Calculated properties

With r2SCAN, we obtain for the Ce-Pt compound CePt2 (space group Fd-3m, no. 227) a colour CIELAB (L*) of 79, a colour CIELAB (a*) of 5, a colour CIELAB (b*) of -2 and a colour CIELAB (C*) of 6.
With r2SCAN+rVV10, we obtain for La4As2PTe (space group P2/m, no. 10) a colour CIELAB (L*) of 62, a colour CIELAB (a*) of 1, a colour CIELAB (b*) of -2 and a colour CIELAB (C*) of 2.
With r2SCAN, we obtain for Mg2Zr3Pd3 (space group P63/mcm) a colour CIELAB (L*) of 80, a colour CIELAB (a*) of 2, a colour CIELAB (b*) of 3 and a colour CIELAB (C*) of 4.
Calculations on FeNi2PtN (space group P4/mmm) with r2SCAN yield a colour CIELAB (L*) of 78, a colour CIELAB (a*) of -2, a colour CIELAB (b*) of 4 and a colour CIELAB (C*) of 5.
Calculations on NdSb2 (space group Cmce) with r2SCAN+rVV10 yield a colour CIELAB (L*) of 71, a colour CIELAB (a*) of 3, a colour CIELAB (b*) of 1 and a colour CIELAB (C*) of 3.
Calculations on the Sr-Ag-Au compound Sr5AgAu2 (space group I4/mcm, no. 140) with r2SCAN yield a colour CIELAB (L*) of 88, a colour CIELAB (a*) of -3, a colour CIELAB (b*) of 4 and a colour CIELAB (C*) of 5.
Calculations on the Mg-Rh-Al compound MgRh5Al6 (space group Immm, no. 71) with r2SCAN yield a colour CIELAB (L*) of 72, a colour CIELAB (a*) of 4, a colour CIELAB (b*) of 10 and a colour CIELAB (C*) of 11.
Calculations on Ag3TeSe2 (space group C2/m) with r2SCAN+rVV10 yield a colour CIELAB (L*) of 61, a colour CIELAB (a*) of 2, a colour CIELAB (b*) of -3 and a colour CIELAB (C*) of 4.